Computed values

Calculations on trigonal Zn₃Ag₂O₄ (space group P3m1) with r2SCAN (remark: the magnetic order is undecided) yield a magnetic moment of 0.06 μB per atom. Calculations on orthorhombic Co₂MnW (space group Cmcm) with r2SCAN yield a magnetic moment of 1.70 μB per atom. With r2SCAN, we obtain for CaNiN2 (space group Amm2) a magnetic moment of 0.00 μB per atom. With r2SCAN, we obtain for Mn2IrAl (space group Pnma) a magnetic moment of 0.02 μB per atom. With r2SCAN, we obtain for Hf3TiN5 (space group Cmcm) a magnetic moment of 0.00 μB per atom. Calculations on orthorhombic BiHgNa₃O (space group Cmcm) with r2SCAN yield a magnetic moment of 0.00 μB per atom. With r2SCAN, we obtain for cubic SnFe₆La₁₂ (space group Im-3) a magnetic moment of 0.00 μB per atom. Calculations on Ta2MoFe6 (space group I41/amd) with r2SCAN yield a magnetic moment of 1.58 μB per atom. With r2SCAN, we obtain for B6O (space group Cmcm) a magnetic moment of 0.00 μB per atom. Calculations on orthorhombic Al₃YS₆ (space group Ibam) with r2SCAN yield a magnetic moment of 0.00 μB per atom. Calculations on Zr2SnO6 (space group P21/c) with r2SCAN+rVV10 yield a magnetic moment of 0.00 μB per atom. With r2SCAN+rVV10, we obtain for tetragonal MgCu₂GeSe₄ (space group I-4) a magnetic moment of 0.00 μB per atom. Calculations on tetragonal Zn₄SbAsI₂ (space group I-4) with HSE06 yield a magnetic moment of 0.00 μB per atom. Calculations on monoclinic WPtCl₆ (space group C2/m) with r2SCAN yield a magnetic moment of 0.00 μB per atom. Calculations on trigonal V₄Nb₂O₉ (space group P3c1) with r2SCAN yield a magnetic moment of 0.00 μB per atom. Calculations on tetragonal Mn₂BaP₂ (space group I4/mmm) with r2SCAN yield a magnetic moment of 0.00 μB per atom. With r2SCAN+U+rVV10, we obtain for monoclinic VSn₂O₆ (space group P2₁/c) (remark: the magnetic order is undecided) a magnetic moment of 0.11 μB per atom. With HSE06+D3, we obtain for AlTiSe3 (space group Cmc21) (remark: the magnetic order is undecided) a magnetic moment of 0.20 μB per atom. With r2SCAN, we obtain for monoclinic PdFe₆ (space group C2/m) a magnetic moment of 2.45 μB per atom. With r2SCAN, we obtain for orthorhombic Y₂Ba₂S₅ (space group Pnma) a magnetic moment of 0.00 μB per atom. With r2SCAN+rVV10, we obtain for monoclinic SiTeS₄ (space group P2₁/c) a magnetic moment of 0.00 μB per atom. Calculations on MnF3 (space group I41/a) with r2SCAN+U yield a magnetic moment of 1.00 μB per atom. With r2SCAN, we obtain for monoclinic YCa₃Te₄ (space group C2/m) a magnetic moment of 0.00 μB per atom. With r2SCAN, we obtain for rhombohedral CaFe₂O₄ (calcium ferrite) (space group R-3m) a magnetic moment of 0.00 μB per atom. With PBEsol, we obtain for hexagonal VNb₄N₆ (space group P-6c2) a magnetic moment of 0.09 μB per atom. Calculations on monoclinic CuGaC₂O₆ (space group C2) with r2SCAN+U+rVV10 yield a magnetic moment of 0.00 μB per atom. With r2SCAN, we obtain for monoclinic YSi₂N₃ (space group P2₁/c) a magnetic moment of 0.00 μB per atom. With r2SCAN, we obtain for orthorhombic TiGe₃ (space group Cmcm) a magnetic moment of 0.00 μB per atom. With r2SCAN+U, we obtain for Co2InAlO6 (space group P63/mcm) a magnetic moment of 0.00 μB per atom. Calculations on orthorhombic Sn₅In₂V₃ (space group Cmmm) with r2SCAN yield a magnetic moment of 0.00 μB per atom. With r2SCAN, we obtain for monoclinic MgBaNaKI₆ (space group Cc) a magnetic moment of 0.00 μB per atom. Calculations on CsBaAs (space group F-43m) with r2SCAN yield a magnetic moment of 0.00 μB per atom.